formula & space group & case & functional & remark & result \\
\hline
intermediate of the gas-phase ligand exchange Sc(Me-amd)Cp2 + AlH3 → ScH(Me-amd)Cp + AlH2Cp & - & singlet, with both the old and the new bonds; Me-amd: N,N'-dimethylacetamidinate & r2SCAN-D4//ωB97X-D3(BJ) & not checked against measurements & H(298 K) − ΣH(free reactants, 298 K) -57.2 kJ mol⁻¹ \\
tetragonal intermetallic CuAl2 & I4/mcm & Ru randomly substituted for Cu, mean over directions with stationary atoms, defect-to-lattice-site ratio 11.9:100, or 36% of the copper positions & PBEsol + Kubo-Greenwood & - & residual resistivity ρ0 55.3 uOhm cm; concentration-normalised residual resistivity of the defects 4.6 μΩ cm per % of sites \\
rhombohedral AlLaO3 & R-3c & As interstitial, lowest-energy state along the hop path & PBEsol & rough, as the host's stress is far from linear; not checked against measurements & lowest eigenvalue of the elastic dipole tensor in charge state +3, with the Fermi level at the VBM (positive for lattice expansion) 22.9 eV; elastic dipole P_mid (intermediate eigenvalue, positive for outward expansion of the crystal), charge +3, EF = VBM 25.4 eV; largest principal value of the elastic dipole tensor in charge state +3 with the Fermi level at the VBM (positive for lattice expansion) 46.7 eV \\
cubic TaC (tantalum carbide) & Fm-3m & freestanding 2.23-nm-thick (100)-oriented thin film, 10-layer slab & RPBE on rescaled r2SCAN geometries & this method missed its lab check on elements' work functions & workfunction ϕ 3.53 eV \\
amorphous indium-zinc oxide (1:3 In:Zn) & - & In atom (bonded to 6 O; 3.78 Å from the defect) at an O vacancy (charge +2; the missing O was bonded to 1 In and 3 Zn; nearest metals Zn at 2.2 Å, Zn at 2.4 Å, Zn at 2.4 Å, In at 2.6 Å and Zn at 3.1 Å) & r²SCAN & such values missed their lab check, which had only other elements; a learned potential made the glass & C_Q(¹¹⁵In) 208 MHz; asymmetry ηQ of the quadrupole coupling tensor 0.43 \\
hexagonal Co & P63/mmc & triangular Co_15 adatom clusters on the (0001) surface, one monolayer in height, in registry with no stacking fault, not reconstructed, 6×6 periodic cell, perimeter of type A steps (square microfacets) for one and type B steps (triangular microfacets) for the other & r2SCAN+rVV10 on rescaled PBEsol geometries & not checked against measurements; a single point with large forces left, so relaxing it would change the energy; includes the corners and the periodic images & E(A-step island) − E(B-step island) 359 meV; energy difference between A-step and B-step islands (EA − E_B) per atomic spacing of perimeter 21.8 meV \\
Ge & - & B interstitial, -1 charge state, 1 × 10²⁰ defects per cm³, at 300 K within the relaxation time approximation, excluding scattering by free carriers & r2SCAN + T-matrix and Boltzmann transport & this method missed its lab check on dopants that give free carriers; rough, as its electronic state depends on the k-points & upper cutoff frequency for 50% of the cumulative phonon thermal conductivity 0.93 THz; phonon mean free path ℓ at which the normalised accumulated κ is 50% 690 nm \\
amorphous indium-gallium oxide (1:2 In:Ga) & - & In atom (neighbours O at 2.11, 2.19, 2.19, 2.24, 2.24, 2.38 and 2.51 Å; nearest metal Ga at 3.19 Å; 3.24 Å from the defect) at interstitial H (charge +1; as a hydroxyl; nearest metals Ga at 2.3 Å, Ga at 2.4 Å, In at 2.5 Å, Ga at 3.0 Å and In at 3.0 Å) & LAK on r2SCAN geometries & such values missed their lab check, which had only other elements; a learned potential made the glass & C_Q(¹¹⁵In) 264 MHz; asymmetry ηQ of the quadrupole coupling tensor 0.44 \\
β-Si3N4(0001) with 6.0 NH2 and 6.0 NH per nm² & - & band of the bend of CH bonded to two C and Ru (mixed with the C-C stretch of CH bonded to two C and Ru; the highest in wavenumber of 4 such; one mode per cell) at the reacting site after the step N-H* + Ru(EtCp)(dmpd) → N-Ru(EtCp)* + Hdmpd (dmpd = 2,4-dimethylpentadienyl), 1.5 nm² cell & rev-vdW-DF2 & not checked against measurements; the product may have lower forms & IR intensity per cell with the field normal to the surface 0.2 km/mol \\
bare (10-10) surface of AlN & - & ordered monolayer of the carboxylic acid C3H6O2 (R-COOH → RCOO* + H*, R = ethyl, H* on a surface anion), 2.59 molecules per square nanometre, with 2 in the computational cell & rev-vdW-DF2 & - & average number of bonds to the surface 2 per molecule; average distance from the adsorbate's O to the surface Al atoms it is bonded to 1.88 Å \\
InGaZnO4 (amorphous, surface OH: 6.9 nm⁻²) & - & band of the bend of OH bonded to Si (one mode per cell) at the reacting site after the step O-SiH2(NEt2)* + H2O → O-SiH2(OH)* + HNEt2 (earlier: SiH2(NEt2)2 binds at O-H and loses NEt2 as HNEt2), lateral cell size 1.2 nm² & PBEsol & such values missed their lab check in r2SCAN+rVV10; one small patch, and a learned potential made the glass; the product may have lower forms & vibrational frequency in the harmonic approximation 1244 cm^-1 \\
gas-phase dissociative ionization e⁻ + Sn(OH)(iPr-amd) → Sn(iPr-amd)⁺ + OH + 2 e⁻ & - & iPr-amd: N,N'-diisopropylacetamidinato & r2SCAN-D4//ωB97X-D3(BJ) & not checked against measurements & thermochemical threshold at 0 K 9.46 eV \\
polar o-phase (Pca21) Hf0.5Zr0.5O2 (010) film with 6 layers of metal ions and vacuum on both sides & - & 3 H2O adsorbed for every 27 Å² of each face, alternately stacked Hf and Zr planes, polar direction parallel to c & r2SCAN+rVV10 & not checked against measurements; some molecules are loosely bound and turn easily; sensitive to the arrangement of H & mean Bader charge of H2O bound to no cations (at the face with the higher vacuum level) 0.00 e \\
cation-anion co-doped m-ZrO2 (P21/c), Y on 3.12% of cation sites, Cl on 1.56% of anion sites & - & zero stress, one Zr31YO63Cl special quasirandom structure (SQS) & HSE06 on r2SCAN+rVV10 geometries & not checked against measurements & total energy relative to the ferroelectric orthorhombic phase (Pca21) -62.7 meV per formula unit \\
bare siloxane-reconstructed α-quartz SiO2(0001) & - & etch step (*O)2SiF2 + HF(g) + HF(g) → (*O)SiF3 + *OH + HF(g) (HF breaking the Si-O back bond, with a second HF as the proton's relay; once the site has reacted with 2 HF), periodic slab with a lateral area of 1.44 nm² & r2SCAN+rVV10 & charges from the smooth valence density & q_Bader(reacting Si) at the TS 3.29 e; q_Bader(reacting O) at the TS -1.56 e \\
NH2NH on Mo(321) in the presence of preadsorbed Cp (2.4 × 10¹⁴ cm⁻²) & - & simulation cell of 1.67 nm² in the surface plane & RPBE//rev-vdW-DF2 & the same calculation in rev-vdW-DF2 missed its lab check on clean surfaces; the layer has a lower arrangement that the search missed & ΔE_form (ref. NH3(g) and H2(g)) 1.32 eV \\
Si–F bond-breaking reaction of Si(OH)3-F with water in the aqueous phase & - & cluster-continuum, 1 added explicit waters, pure H2O, addition–elimination via an adduct & ωB97M-V/SMD//B3LYP-D4 & this method missed its lab check & ΔG(separated reactants → reactant complex) at 25 °C 9.9 kJ mol⁻¹; ΔG(separated reactants → intermediate adduct) at 25 °C 35.4 kJ mol⁻¹; G_rel of the second TS (Si–F bond rupture with 2 H transfers, 25 °C, isolated reactants = 0) 95.4 kJ mol⁻¹; ΔG(separated reactants → product complex) at 25 °C 38.5 kJ mol⁻¹ \\
bixbyite La2O3 & - & In atom occupying a La lattice site, Wyckoff 8a site, 6-fold coordinated by O, mean neighbour distance 2.45 Å & DD-RSH-CAM & the carriers may be the host's own; a charge may not be stable & most positive stable charge state 2 e \\
hydroxylated monoclinic HfO2(-111), with 2.3 terminal OH and 2.3 bridging OH per nm² & - & C atom (in C9H23HfN3; bonded to 3 H and N; one of 3 alike) of the adsorbed product of the step O-Hf(NEtMe)3* + O → O-Hf(NEtMe)2(NMeCHMe)* + OH (earlier: Hf(NEtMe)4 binds at O-H and loses NEtMe as HNEtMe), coverage 0.76 per nm² & r2SCAN ΔSCF on r2SCAN+rVV10 geometries & its lab check passed, but had no case like this; the product may have lower forms & C 1s core ionization energy (relative to the vacuum level of the surface with no adsorbate, calibrated using one experimental peak) 290.22 eV \\
aqueous Zr(OH)2F-OZr(OH)3 + F⁻ reaction (Zr–O cleavage, ZrO2 cluster model) & - & 3 additional explicit H₂O, etchant at 1 mol L⁻¹, path starting with binding of the new group at the metal center & ωB97M-V/SMD//B3LYP-D4 & this method missed its lab check; includes the metal's uptake of water; the metal may hold too few waters; forms with a further bridge, which can be much lower, were left out & ΔG(separated reactants → reactant complex) at 25 °C -49.0 kJ mol⁻¹; activation free energy from the separated reactants to the first transition state (Zr–F bond formation) at 25 °C -45.3 kJ mol⁻¹ \\
clean AlAs(110) & - & reaction P2(g) → P2* (adsorption of a growth species), 1.36 nm² cell & HSE06-D3(BJ)//r2SCAN+rVV10 & its k-points omit Γ, so the gap may be too wide & calculated thin-slab gap with surface states, substrate before adsorption 2.20 eV; HOMO energy of the slab before adsorption vs. vacuum -6.00 eV; lowest empty level of the slab prior to adsorption, with respect to the vacuum level -3.80 eV; calculated slab energy gap incl. surface states, molecule adsorbed 1.99 eV; E_HOMO (vs. vacuum) of the slab with the adsorbed molecule -5.89 eV; vacuum-aligned LUMO of the slab after adsorption -3.90 eV \\
near-surface diffusion of N deeper into Si/Ti-terminated TiSi(210) & - & axes b < c < a, 1.0 N atoms/nm², from its most stable site on the surface to that up to 2.15 Å deep & rev-vdW-DF2 & not checked against measurements; a lower route may have been missed & overall energy barrier without zero-point correction 1.12 eV; zero-point energy correction to the barrier -0.03 eV; attempt frequency at 300 °C 9e+12 s⁻¹ \\
inward diffusion of O at the Ir(111) surface & - & the most weakly bound atom of an adsorbed layer of 5.2 O atoms/nm² (3 per cell), with the others left on the surface, from its most stable site up to 2.15 Å deep to that 2.15 to 4.3 Å deep & RPBE on rescaled rev-vdW-DF2 geometries & not checked against measurements; not the effective barrier, as the route passes a lower minimum that would trap the atom & energy of the saddle point relative to the starting site, without zero-point energy 2.73 eV \\
complexation equilibrium [VO(H2O)5]²⁺ + C2O4²⁻ ⇌ [VO(C2O4)(H2O)3] + 2 H2O in water & - & ligand, in any protonation state: oxalate & PBE0-D3(BJ)/SMD//B3LYP-D4 with no outer waters & the same calculation in ωB97M-V/SMD missed its lab check; the method's mean absolute error on like measurements is 10.0 log units & log10 of the stability constant at 25 °C 22.2 \\
Ru(0001) surface with a 1/4 ML p(2×2) oxygen adlayer in hcp hollow sites & - & surface Ru atom (bonded to 9 Ru, and to C and O of the adsorbate; 1.2 Å below the adsorbate-free surface's top heavy atom; one of 3 alike) beside intact adsorbed Co(CO)3(NO), surface coverage 0.99 nm⁻² & RPBE ΔSCF on r2SCAN+rVV10 geometries & its lab check passed, but had no case like this & Ru 3d5/2 BE (vs. EF, one-point calibration to experiment) 279.81 eV; ΔBE(Ru 3d5/2) vs. the substrate peak -0.19 eV \\
clean wz-ZnO(10-10) surface & - & ordered monolayer of the sulfonic acid C10H5F17O3S (R-SO3H → RSO3* + H*, R = 1H,1H,2H,2H-perfluorodecyl, H* on a surface anion), 1.99 molecules per square nanometre, with 1 in the computational cell & rev-vdW-DF2 & this kind of calculation missed its lab check & monolayer thickness d between the uppermost atoms of the uncoated substrate and of the molecules, neglecting H 9.9 Å \\
H-terminated diamond(111), with one H on each top C atom & - & ordered monolayer of the alkyne C6H10 (C-H* + R-C≡CH → C-CH=CHR*, R = butyl), 4.56 molecules per square nanometre, with 1 in the computational cell & optB88-vdW on rev-vdW-DF2 geometries & not checked against measurements & average reaction energy per adsorbate (uncoated surface and gas as reference, negative = favourable) -1.64 eV \\
interstitial C at the Σ11 (113)[1-10] symmetric tilt grain boundary in fluorite CoSi2 & - & one impurity atom per 0.94 nm² & r²SCAN & not checked against measurements; it's nearly two separate defects in one place; on the faces it's nearly two separate defects; the host has moments that may be an artifact; the fracture surfaces are metastable & change in ideal work of separation per segregant atom, Rice-Wang thermodynamic model, segregant at its most favourable site on either fracture surface (negative if embrittling) -1.43 eV; change in the Griffith work of interfacial separation due to the solute (most stable site on either fracture surface) -0.24 J/m^2; free-surface segregation energy from its most stable form, which pushes one Co off its site into an interstice, in bulk CoSi2 (negative if bound) (solute at its most stable site on either fracture surface) -2.26 eV \\
amorphous Ga-Zn oxide (Ga:Zn = 5:1) & - & O atom (neighbours Ga at 1.87 Å (which has 4 O), Ga at 1.88 Å (5 O), Ga at 1.89 Å (4 O); 2.45 Å from the defect) at an O vacancy (charge 0; the missing O was bonded to 2 Ga and 1 Zn; nearest metals Ga at 1.3 Å, Zn at 1.8 Å, Ga at 2.4 Å, Ga at 2.9 Å and Zn at 3.5 Å), 1 eV broadening, energy scale calibrated to ZnO's measured peak & r2SCAN with half a core hole & not checked against measurements; a learned potential made the glass & O K-edge XAS peak cross-section (1st of 2 peaks) 1.31 Mb; O K-edge XAS peak cross-section (peak 2 of 2) 1.03 Mb \\
sapphire (Al2O3) & - & C atom occupying an O lattice site paired with a La atom occupying an Al lattice site, charge +1, spin 1/2, about C1 symmetry, nucleus: C with 1 O at 1.45 Å, 3 Al at 1.94 to 2.26 Å and 1 La at 2.38 Å, part of the defect and with the most spin & r2SCAN on HSE06 geometries & this charge is never the stable one; in a test radical the isotropic part was over 25% off the all-electron value & ¹³C isotropic hyperfine parameter a_iso 109 MHz; dipolar part of the ¹³C hyperfine interaction, (A∥ − A_iso)/2 65.2 MHz \\
gaseous ZrCl4 & - & name: zirconium tetrachloride & binary-encounter-Bethe (BEB) theory on G0W0 levels//ωB97X-D3(BJ) & not checked against measurements & 15 eV total electron ionisation (EI) cross-section 2.07 Å²; 20 eV total electron ionisation (EI) cross-section 6.54 Å²; 30 eV total electron ionisation (EI) cross-section 12.2 Å²; 50 eV total electron ionisation (EI) cross-section 16.5 Å²; 70 eV total electron ionisation (EI) cross-section 17.3 Å²; 100 eV total electron ionisation (EI) cross-section 16.6 Å² \\
bilayer of HfSSe (Se-Hf-S from the bottom) on GaSe in AbbA AbC stacking & - & stacking notation starts at the bottom, capitals mark anions, common in-plane lattice imposed on the layers & r2SCAN+rVV10 & not checked against measurements & energy difference from the AbbA BcA-stacked bilayer 71.11 meV per unit cell; distance from the top atomic plane of the lower layer to the bottom atomic plane of the upper layer 3.840 Å; ΔV (top vacuum − bottom vacuum) -28.5 mV \\